ωB97M-V/SMD//B3LYP-D4 run on second intermediate in the aqueous cleavage of the Si-O bond of SiF3-OTi(OH)3 (a cluster model of a silicate of Ti) by HF, 3 further explicit waters, etchant at 1 mol/L, associative path; at this point: adduct finished: Wiberg bond order between the central Si and the leaving O = 0.70, charge of the central Si in Knizia's intrinsic atomic orbital scheme = 2.05 e, leaving O atom charge (IAO) = -0.90 e
ωB97M-V/SMD//B3LYP-D4 run on fourth transition state in the aqueous cleavage of the Si-O bond of SiF3-OGa(OH)2(H2O) (a cluster model of a silicate of Ga) by OH⁻, 3 further explicit waters, etchant at 1 mol/L, associative path; at this point: Si-O breaks and H transfer (remark: the vibrations don't confirm a saddle) finished: Wiberg bond order between the central Si and the leaving O = 0.06, charge of the central Si in Knizia's intrinsic atomic orbital scheme = 2.09 e, leaving O atom charge (IAO) = -0.87 e
ωB97M-V/SMD//B3LYP-D4 run on fourth transition state in the aqueous cleavage of the Si-O bond of SiF-O at a corner of the cube Si8O12, whose other corners bear H (a cluster model of SiO2) by HF2⁻, 3 further explicit waters, etchant at 1 mol/L, associative path; at this point: Si-O breaks finished: Wiberg bond order between the central Si and the leaving O = 0.07, charge of the central Si in Knizia's intrinsic atomic orbital scheme = 1.99 e, leaving O atom charge (IAO) = -0.90 e
ωB97M-V/SMD//B3LYP-D4 run on first transition state for H3PO4-assisted hydrolysis of the Si–O bond in Si(OH)3-OSi(OSiH3)3 (SiO2 cluster model) in aqueous solution, 3 further explicit waters, etchant at 1 mol/L, associative path; at this point: Si-O forms finished: Wiberg bond order between the central Si and the leaving O = 0.69, charge of the central Si in Knizia's intrinsic atomic orbital scheme = 1.91 e, leaving O atom charge (IAO) = -1.00 e, bond order (Wiberg) of the nascent Si–O bond = 0.24
ωB97M-V/SMD//B3LYP-D4 run on first transition state in the aqueous cleavage of the Si-O bond of Si(OH)2-O in the ring Si(OH)2O(SiH2O)3 (a cluster model of SiO2) by HF, 3 further explicit waters, etchant at 1 mol/L, associative path; at this point: Si-F forms and 3 H transfers finished: Wiberg bond order between the central Si and the leaving O = 0.67, charge of the central Si in Knizia's intrinsic atomic orbital scheme = 1.90 e, leaving O atom charge (IAO) = -1.02 e, bond order (Wiberg) of the nascent Si–F bond = 0.33
ωB97M-V/SMD//B3LYP-D4 run on intermediate 2 of the Si(OSiH3)(OH)2-OSiH3 + HF2⁻ reaction in water (Si–O scission, cluster model of SiO2), 6 further explicit waters, etchant at 1 mol/L, associative path; at this point: adduct finished: Wiberg bond order between the central Si and the leaving O = 0.33, charge of the central Si in Knizia's intrinsic atomic orbital scheme = 1.91 e, leaving O atom charge (IAO) = -0.86 e, Wiberg bond index (WBI) for the new Si-F bond = 0.53
ωB97M-V/SMD//B3LYP-D4 run on first transition state in the aqueous cleavage of the Si-O bond of Si(OH)3-OH by water, 4 further explicit waters, in pure water, associative path; at this point: Si-O forms and H transfer finished: Wiberg bond order between the central Si and the leaving O = 0.66, charge of the central Si in Knizia's intrinsic atomic orbital scheme = 1.87 e, leaving O atom charge (IAO) = -0.89 e, bond order (Wiberg) of the nascent Si–O bond = 0.44
ωB97M-V/SMD//B3LYP-D4 run on the second transition state in the aqueous cleavage of the Si-O bond of Si(CH3)2(OH)-OSi(OH)3 (a cluster model of a low-k organosilicate) by OH⁻ with N(CH3)4⁺, 3 further explicit waters, etchant at 1 mol/L, its parts already together, associative path; at this point: Si-O breaks finished: Wiberg bond order between the central Si and the leaving O = 0.18, charge of the central Si in Knizia's intrinsic atomic orbital scheme = 1.68 e, leaving O atom charge (IAO) = -1.06 e